According to r2SCAN, TaZn3 (Pm-3m) has a Ta 5d PDOS at EF (states/eV/Ta atom) of 0.85 and a Zn 3d PDOS at EF (states/eV/Zn atom) of 0.012.

According to r2SCAN, GaCo2Ge2 (No. 164) has a compression modulus of 154 GPa.

According to r2SCAN, InLaO3 (No. 167) has an in-plane (ab) hole effective mass of 1.7 m_e and a hole mass parallel to the c-axis of 1.1 m_e.

At the r2SCAN level, PdSr8Ba2 (No. 2) shows a mean Bader basin volume V_Bader of Ba of 58.2 Å3, a mean Bader basin volume V_Bader of Sr of 51.8 Å3 and a mean Bader basin volume V_Bader of Pd of 64.8 Å3.

At the r2SCAN level, LaScNi2Sn2 (P-3m1) shows an ε2 at 0.5 eV excluding the intraband (Drude) term of 25, an ε2 at 0.75 eV excluding the intraband (Drude) term of 26, an ε2 at 1 eV excluding the intraband (Drude) term of 19, an ε2 at 1.25 eV excluding the intraband (Drude) term of 13, an ε2 at 1.5 eV excluding the intraband (Drude) term of 18 and an ε2 at 2 eV excluding the intraband (Drude) term of 12.

At the r2SCAN level, BaGeTeO6 (No. 188) shows a volume per atom of 14.7 Å^3/atom.

At the r2SCAN with spin–orbit coupling level, Sr2NH (No. 227) shows a band gap Eg including spin-orbit coupling (r2SCAN) of 1.92 eV.

According to r2SCAN+U, Pt3MnO6 (No. 65) has a C44 of 37.0 GPa, a C55 of 62.9 GPa and a C66 of 120 GPa.

According to r2SCAN, Zn2AgMg3 (No. 123) has a Mg–Zn nearest-neighbor distance of 2.82 Å and a Mg–Ag nearest-neighbor distance of 2.85 Å.

According to r2SCAN+rVV10, C10H4Cl5NO2S (No. 2) has an electron DOS effective mass of 8.4 m_e, an effective density of states in the conduction band at 300 K of 6.1e+20 cm^-3, a gap to the next-higher conduction band of 0.08 eV, a mh* of 6.4 m_e, a m*_DOS,h of 7.5 m_e and a valence-band effective DOS at 300 K of 5.2e+20 cm^-3.

At the r2SCAN level, WAmSrNaO6 (No. 8) shows a saturation magnetic polarisation Js of 0.52 T.

According to r2SCAN+rVV10, Cs3Np3SnS8 (R-3m) has a mean Bader basin volume V_Bader of Cs of 37.2 Å3, a mean Bader basin volume V_Bader of Np of 20.8 Å3, a mean Bader basin volume V_Bader of Sn of 18.2 Å3 and a mean Bader basin volume V_Bader of S of 32.2 Å3.

According to r2SCAN, AlNbTi2C (No. 123) has a maximum ρλ over the transport axes of 38.8 ×10⁻¹⁶ Ω m².

According to r2SCAN, Zr2Co (I4/mcm) has a Zr–Co nearest-neighbor distance of 2.72 Å.

At the r2SCAN level, IrVTi2 (No. 123) shows an optical dielectric constant (real part, 633 nm) of 0.60 and an Im(ε) at 633 nm of 24.

According to r2SCAN, GaRh (No. 198) has a mean Bader basin volume V_Bader of Rh of 16.5 Å3 and a mean Bader basin volume V_Bader of Ga of 11.6 Å3.

At the r2SCAN level, Cu3AsS (P21/m) shows a ⟨q_Bader⟩(Cu) of 0.40 e, a ⟨q_Bader⟩(As) of -0.43 e and a ⟨q_Bader⟩(S) of -0.77 e.

At the r2SCAN level, AgMnZr2 (No. 123) shows an ε2 at 3 eV excluding the intraband (Drude) term of 12 and an ε2 at 5 eV excluding the intraband (Drude) term of 6.5.

At the r2SCAN level, AlGa2Sc2 (No. 127) shows an elastic shear modulus of 64.1 GPa, a modulus of elasticity of 156 GPa, a Poisson's ratio (μ) of 0.21, a density ρ of 4.57 g/cm3, an incompressibility K of 90.5 GPa and an elastic anisotropy index Aᵁ of 0.27.

At the r2SCAN level, GaRuCa (No. 129) shows an electron occupation of the 4d subshell per ruthenium atom of 7.7, a Ru 4d-band center vs. EF (occupied states) of -1.68 eV, an electron occupation of the 4s subshell per gallium atom of 1.3, a Ga 4s-band center vs. EF (occupied states) of -6.49 eV, an electron occupation of the 4p subshell per gallium atom of 2.4 and a Ga 4p-band center vs. EF (occupied states) of -2.38 eV.

According to r2SCAN, Cu2PdSr2 (No. 12) has a volume per atom of 24.8 Å^3/atom.

At the r2SCAN level, RhGeRuO6 (No. 102) shows a heat of formation of -1.29 eV atom⁻¹.

At the r2SCAN level, Sn2Au (No. 140) shows a mean imaginary part of the interband dielectric function from 800 to 2500 nm of 66.

According to r2SCAN+U+rVV10, Cr2NaCs3Br9 (No. 164) has a ⟨q_Bader⟩(Cs) of 0.85 e, a ⟨q_Bader⟩(Na) of 0.87 e, a ⟨q_Bader⟩(Cr) of 1.41 e and a ⟨q_Bader⟩(Br) of -0.69 e.